First-principles data

crystal, symmetry, system, experimental value, method, remark, theoretical bandgap [eV]
PbLi2GeS3Se, Cm, -, -, DD-r²SCANH, -, 3.17
In4AlGaP2As4, Cm, "+1.5% biaxial strain in the (001) plane, other dimensions held", -, PBE0, "doubtful: the k-mesh, or the interpolation on it, may be too coarse", 1.29
CuCaB, P-6m2, -, -, HISS, -, 0.00
ordered Ga0.6Al0.4As0.2Sb0.8, Imm2, uniaxial strain ∥ [010]: -0.75%, -, DFT-HSE06, -, 0.98
Tl3La3S3TeSe2, Cm, shear strain of +3.6% between the [100] and [010] directions, -, DD-r²SCANH, -, 2.70
ordered Na0.5Li0.5InTe2, I-4, -, -, LDA (VWN), -, 1.24
spinel CdIn2O4, Fd-3m, -, -, MGGAC, -, 1.88
hcp manganese, -, -, "Mn (β, P4132): band gap 0 eV (metallic, no gap)", DFT-r2SCAN, -, 0.00
ordered PtGeTe0.5S0.5, P2_1, under 5 GPa, -, PBE0-1/3+SOC, -, 1.80
Hf3ZrCN2, I4mm, -, -, DFT-HSE06, -, 0.00
HgBeGe2P4, I-4, -, -, DFT-HSE06, -, 1.60
ZnHf5, P4/mmm, -, -, DFT-HSE06, -, 0.00
ordered In0.25Al0.75As0.25Sb0.75, P3m1, -, -, DFT-HSE06, -, 0.27
AlTa, P4/nmm, using the WAl cell parameters, "unstrained AlTa (phase not stated): band gap 0 eV (metallic, no gap)", BLYP, -, 0.00
AuCaGe, P6_3/mmc, -, -, DFT-HSE06, -, 0.00
YRhPdIn, F-43m, -, -, DFT-HSE06, -, 0.00
ordered Mg0.25Zn0.25Cd0.5Te, Cm, -, -, DD-r²SCANH, -, 2.32
NbSnPb2O6, R3m, -, -, HSE03, -, 0.00
Cu3Pt2Sr, P6/mmm, -, -, r²SCAN+SOC, -, 0.00
Zn4Rh2ScLa5, I4mm, -, -, HISS+SOC, -, 0.00
In6Sb3Te2Se, C2/m, -, -, DFT-HSE06, -, 0.00
Mg2RuIn, P63/mmc, -, -, DFT-HSE06, -, 0.00
SnCaBaO4, Cmcm, using the BaSrSnO4 cell parameters, -, DFT-HSE06, -, 4.10
CoRhCaP2, I-4m2, shear strain of +1.5% between the [110] and [001] directions, -, DFT-r2SCAN, -, 0.00
Ga4BAs3Sb2, R3m, -, -, SG4, -, 0.00
SnSi3, P3m1, "-3% uniaxial strain along [0001], other dimensions held", -, DFT-PBEsol, -, 0.00
ZnSe (zinc selenide), P4_2/mnm, -, "ZnSe (sphalerite, F-43m): band gap 2.58 eV (at Γ)", HISS+SOC, -, 2.83
SnAuCu, I4/mmm, -, -, DFT-HSE06, -, 0.00
Al2InSc4N7, R3m, -, -, DFT-HSE06, -, 1.90
ScAl2N3, I-4m2, -1% uniaxial strain along [001], -, mBJ, -, 3.72
Ag2P2O7, C2/m, shear strain of +2.25% between the [001] and [010] directions, -, DFT-PBEsol, -, 0.00
LaAuZnP2, P3m1, -, -, r²SCAN+D3(BJ)-ATM, doubtful: the gap is so narrow that the bands may be crossed or inverted, 0.10